DFT results

Compound	Space group	Method	Real permittivity ε′ at 633 nm	Optical dielectric constant (imaginary part, 633 nm)
MgRhP	P-62m	DFT (r2SCAN)	2.6	14